Computed values

We ran PBEsol on HSE06 geometries on a regular C-C bond with added O (charge +2; 0.9 Å into the 4H-SiC from the interface at the Si face (0001) of 4H-SiC; nearest its centre are C at 1.1 Å, C at 1.1 Å and H at 1.7 Å) in a stack of SiO2/4H-SiC (polar faces, model 4) (remark: atoms' shifts narrowly missed their lab check; one small model of the interface; atoms move off their sites; the passivant doesn't stay bonded at the defect; a bond of the stack has broken; the named bond stays whole, and another breaks) and found that its defect-induced initial-state O 1s core-level shift for one atom 3.0 Å from the defect center is 1.21 eV, its initial-state contribution to the defect-induced Si 2p binding-energy shift ΔEB of an individual atom 3.2 Å from the defect center (algebraically 3rd highest of 3 distinct shifts at that distance) is 0.73 eV, its defect-induced Si 2p core-level binding energy shift (initial-state approximation, single atom at 3.2 Å from the defect centre, 2nd highest in value of 3 groups there) is 1.26 eV, its change in Si 2p binding energy on introducing the defect (initial-state model, single-atom value, highest among 3 kinds of site 3.2 Å from the defect centre) is 1.32 eV, its defect-induced initial-state O 1s core-level shift for one atom 3.2 Å from the defect center is 1.18 eV and its defect-induced initial-state Si 2p core-level shift for one atom 3.5 Å from the defect center is 0.68 eV.
When a Si dangling bond (backed by two Si and one Ge) (charge -1; 0.2 Å into the Si0.5Ge0.5 from the Si0.5Ge0.5/SiO2 interface at the channel's upper face; nearest its centre are Si at 0.0 Å, Si at 2.4 Å and Si at 2.4 Å) in a stack of HfO2 with an interfacial layer of SiO2 on Si0.5Ge0.5(001) strained to match silicon is calculated with PBEsol on HSE06 geometries (remark: atoms' shifts narrowly missed their lab check; one small model of the interface; the alloy is an ordered stand-in), the defect-induced O 1s BE shift without final-state effects (one atom 4.3 Å from the defect center, lower signed value of the 2 site types there) is -0.27 eV, the initial-state O 1s core-electron binding energy shift (ΔCEBE) induced by the defect on one atom lying 4.3 Å from its centre, the higher in value of 2 classes at that radius is -0.20 eV and the initial-state ΔBE(Si 2p) due to the defect (avg. of 2 atoms, 4.3 Å from defect center) is -0.26 eV.
When a regular Si-Si bond with added 2 H (charge 0; 1.2 Å into the amorphous SiO2 from the interface; nearest its centre are Si at 1.2 Å, H at 1.3 Å and O at 1.5 Å) in a stack of SiO2/Si(001) interface is calculated with PBEsol on HSE06 geometries (remark: atoms' shifts narrowly missed their lab check; one small model of the interface), the defect-induced initial-state O 1s core-level shift for one atom 5.0 Å from the defect center is 0.02 eV, the defect-induced Si 2p BE shift without final-state effects (one atom 5.2 Å from the defect center, lower signed value of the 2 site types there) is -0.16 eV and the initial-state Si 2p core-electron binding energy shift (ΔCEBE) induced by the defect on one atom lying 5.2 Å from its centre, the higher in value of 2 classes at that radius is 0.03 eV.
We ran PBEsol on HSE06 geometries on an O vacancy with added H (charge +3; 1.6 Å into the amorphous InGaZnO4 from the interface; nearest its centre are H at 0.0 Å, O at 1.0 Å and Zn at 2.5 Å) in a stack of amorphous Al2O3 on amorphous InGaZnO4 (remark: atoms' shifts narrowly missed their lab check; one small model of the interface; includes a wider rearrangement of the stack; an unsure alignment; atoms move off their sites; the passivant doesn't stay bonded at the defect) and found that its defect-induced O 1s BE shift without final-state effects (one atom 2.9 Å from the defect center, lower signed value of the 2 site types there) is 0.37 eV, its initial-state O 1s core-electron binding energy shift (ΔCEBE) induced by the defect on one atom lying 2.9 Å from its centre, the higher in value of 2 classes at that radius is 0.60 eV, its defect-induced initial-state Ga 2p core-level shift for one atom 3.1 Å from the defect center is 0.25 eV, its defect-induced O 1s BE shift without final-state effects (one atom 3.2 Å from the defect center, lower signed value of the 2 site types there) is 0.48 eV, its initial-state O 1s core-electron binding energy shift (ΔCEBE) induced by the defect on one atom lying 3.2 Å from its centre, the higher in value of 2 classes at that radius is 0.56 eV and its defect-induced initial-state Al 2p core-level shift for one atom 3.3 Å from the defect center is 0.52 eV.
When an O vacancy (charge 0; 2.2 Å into the amorphous SiO2 from the interface; nearest its centre are Si at 1.3 Å, Si at 1.4 Å and O at 2.3 Å) in a stack of SiO2 on (001)-oriented Si0.5Ge0.5 strained to match the silicon lattice is calculated with PBEsol on HSE06 geometries (remark: atoms' shifts narrowly missed their lab check; one small model of the interface; the alloy is an ordered stand-in), the defect-induced initial-state O 1s core-level shift for one atom 3.3 Å from the defect center is 0.04 eV, the defect-induced initial-state O 1s core-level shift for one atom 3.5 Å from the defect center is 0.04 eV, the initial-state ΔBE(Si 2p) due to the defect (avg. of 2 atoms, 3.7 Å from defect center) is 0.01 eV, the defect-induced initial-state O 1s core-level shift for one atom 3.8 Å from the defect center is -0.01 eV, the defect-induced Si 2p BE shift without final-state effects (one atom 3.9 Å from the defect center, lower signed value of the 2 site types there) is 0.01 eV and the initial-state Si 2p core-electron binding energy shift (ΔCEBE) induced by the defect on one atom lying 3.9 Å from its centre, the higher in value of 2 classes at that radius is 0.16 eV.
We ran PBEsol on HSE06 geometries on an O vacancy (charge 0; 2.4 Å into the amorphous InGaZnO4 from the interface; nearest its centre are In at 1.8 Å, In at 2.4 Å and O at 2.5 Å) in a stack of amorphous InGaZnO4 capped with amorphous HfO2 (remark: atoms' shifts narrowly missed their lab check; one small model of the interface; includes a wider rearrangement of the stack; atoms move off their sites) and found that its initial-state O 1s core-electron binding energy shift (ΔCEBE) induced by the defect on one atom lying 3.5 Å from its centre, the higher in value of 2 classes at that radius is 0.16 eV, its defect-induced Zn 2p BE shift without final-state effects (one atom 3.6 Å from the defect center, lower signed value of the 2 site types there) is 0.04 eV, its initial-state Zn 2p core-electron binding energy shift (ΔCEBE) induced by the defect on one atom lying 3.6 Å from its centre, the higher in value of 2 classes at that radius is 0.35 eV, its defect-induced initial-state In 3d core-level shift for one atom 3.6 Å from the defect center is -0.08 eV, its defect-induced initial-state O 1s core-level shift for one atom 3.6 Å from the defect center is 0.65 eV and its defect-induced initial-state Ga 2p core-level shift for one atom 3.6 Å from the defect center is -0.19 eV.
When interstitial H (charge +1; 3.4 Å into the amorphous SiO2 from the interface at the N face (000-1) of GaN; nearest its centre are H at 0.0 Å, O at 1.0 Å and Si at 2.3 Å) in a stack of SiO2/GaN system (polar GaN orientations) is calculated with PBEsol on HSE06 geometries (remark: atoms' shifts narrowly missed their lab check; one small model of the interface), the defect-induced initial-state O 1s core-level shift for one atom 3.0 Å from the defect center is 0.60 eV, the defect-induced initial-state O 1s core-level shift for one atom 3.1 Å from the defect center is 0.75 eV, the initial-state ΔBE(Si 2p) due to the defect (avg. of 2 atoms, 3.2 Å from defect center) is 0.59 eV, the defect-induced initial-state O 1s core-level shift for one atom 3.2 Å from the defect center is 1.00 eV, the defect-induced initial-state O 1s core-level shift for one atom 3.4 Å from the defect center is 1.19 eV and the defect-induced initial-state O 1s core-level shift for one atom 3.7 Å from the defect center is 0.60 eV.
We ran PBEsol on HSE06 geometries on a Ge dangling bond (backed by three Ge) (charge -1; 0.5 Å into the Ge from the interface; nearest its centre are Ge at 0.0 Å, Ge at 2.5 Å and Ge at 2.5 Å) in a stack of nitrided GeO2 on Ge(001) (remark: atoms' shifts narrowly missed their lab check; one small model of the interface) and found that its defect-induced initial-state O 1s core-level shift for one atom 3.7 Å from the defect center is -0.19 eV, its defect-induced initial-state N 1s core-level shift for one atom 3.7 Å from the defect center is -0.29 eV, its defect-induced initial-state Ge 2p core-level shift for one atom 3.8 Å from the defect center is -0.22 eV, its defect-induced initial-state O 1s core-level shift for one atom 4.0 Å from the defect center is -0.22 eV, its initial-state ΔBE(Ge 2p) due to the defect (avg. of 2 atoms, 4.0 Å from defect center) is -0.24 eV and its mean defect-induced chemical shift of the germanium 2p binding energy (initial state, 2 atoms, lower-valued of 2 environments at 4.1 Å from the defect centre) is -0.29 eV.
When interstitial H (charge +1; 2.1 Å into the amorphous SiO2 from the interface; nearest its centre are H at 0.0 Å, O at 1.0 Å and O at 2.1 Å) in a stack of interface model of orthorhombic Hf0.5Zr0.5O2(100) on a-SiO2 is calculated with PBEsol on HSE06 geometries (remark: atoms' shifts narrowly missed their lab check; one small model of the interface; the alloy is an ordered stand-in), the defect-induced initial-state O 1s core-level shift for one atom 1.0 Å from the defect center is 1.37 eV, the defect-induced initial-state O 1s core-level shift for one atom 2.1 Å from the defect center is 0.54 eV, the defect-induced initial-state Si 2p core-level shift for one atom 2.2 Å from the defect center is 0.50 eV, the defect-induced initial-state O 1s core-level shift for one atom 2.3 Å from the defect center is 0.43 eV, the defect-induced initial-state O 1s core-level shift for one atom 2.9 Å from the defect center is 0.45 eV and the defect-induced Si 2p BE shift without final-state effects (one atom 3.0 Å from the defect center, lower signed value of the 2 site types there) is 0.21 eV.
When an O vacancy with added N (charge +5; 0.3 Å into the amorphous InGa3Zn2O8 from the interface; nearest its centre are N at 0.0 Å, O at 1.2 Å and O at 1.3 Å) in a stack of amorphous InGa3Zn2O8 capped with amorphous HfO2 is calculated with PBEsol on HSE06 geometries (remark: atoms' shifts narrowly missed their lab check; one small model of the interface; includes a wider rearrangement of the stack; atoms move off their sites), the defect-induced initial-state O 1s core-level shift for one atom 1.2 Å from the defect center is 4.01 eV, the defect-induced initial-state O 1s core-level shift for one atom 1.3 Å from the defect center is 3.42 eV, the defect-induced initial-state Hf 4f core-level shift for one atom 2.4 Å from the defect center is 0.76 eV, the defect-induced initial-state O 1s core-level shift for one atom 2.6 Å from the defect center is 0.94 eV, the defect-induced initial-state O 1s core-level shift for one atom 2.7 Å from the defect center is 0.71 eV and the defect-induced initial-state In 3d core-level shift for one atom 2.7 Å from the defect center is 0.78 eV.
We ran PBEsol on HSE06 geometries on an As dangling bond (backed by two Ga and one In) with added F (charge 0; 0.3 Å into the amorphous Al2O3 from the interface; nearest its centre are As at 1.8 Å, F at 1.8 Å and Ga at 2.3 Å) in a stack of Al2O3/In0.5Ga0.5As(110) interface (remark: atoms' shifts narrowly missed their lab check; one small model of the interface; the alloy is an ordered stand-in; the passivant doesn't stay bonded at the defect; the defect has rebonded away from its first site) and found that its initial-state O 1s core-electron binding energy shift (ΔCEBE) induced by the defect on one atom lying 3.2 Å from its centre, the higher in value of 2 classes at that radius is -0.50 eV, its defect-induced initial-state Al 2p core-level shift for one atom 3.3 Å from the defect center is -0.23 eV, its defect-induced initial-state O 1s core-level shift for one atom 3.5 Å from the defect center is -0.72 eV, its defect-induced initial-state O 1s core-level shift for one atom 3.7 Å from the defect center is -0.21 eV, its defect-induced initial-state As 3d core-level shift for one atom 3.9 Å from the defect center is 0.63 eV and its defect-induced initial-state In 3d core-level shift for one atom 4.0 Å from the defect center is 0.07 eV.
When interstitial H (charge +1; 1.0 Å into the amorphous In2O3 from the interface; nearest its centre are H at 0.0 Å, O at 1.0 Å and O at 1.6 Å) in a stack of amorphous In2O3 capped with amorphous HfO2 is calculated with PBEsol on HSE06 geometries (remark: atoms' shifts narrowly missed their lab check; one small model of the interface), the defect-induced O 1s core-level binding energy shift (initial-state approximation, single atom at 3.3 Å from the defect centre, 2nd highest in value of 3 groups there) is 0.18 eV, the initial-state O 1s binding-energy shift caused by the defect (mean over 2 atoms 3.3 Å from the defect's centre, the highest in value of 3 sorts there) is 0.26 eV and the defect-induced initial-state In 3d core-level shift for one atom 3.5 Å from the defect center is 0.27 eV.